First-principles data

Ru3Ni2 [Cmmm] | optB86b-vdW | density of states within about 0.2 eV of the Fermi energy: 1.300 states/eV per atom
In₂Ir [C2/m, monoclinic], +4.5% biaxial strain in the (001) plane | HISS | density of states within about 0.2 eV of the Fermi energy: 0.345 states/eV per atom | strain energy Es: 32.82 meV atom⁻¹ | average in-plane stress (σxx + σyy)/2 (tensile > 0): 5.021 GPa
TaSi [Cmcm] | GGA-PBEsol | density of states within about 0.2 eV of the Fermi energy: 0.524 states/eV per atom | average vF: 5.426 10⁵ m/s
IrBa₂O₄ [I4/mmm, tetragonal], -1.5% uniaxial strain along [110] | HSE | density of states within about 0.2 eV of the Fermi energy: 0.387 states/eV per atom | strain energy Es: 2.012 meV atom⁻¹ | tension-positive uniaxial stress: -2.840 GPa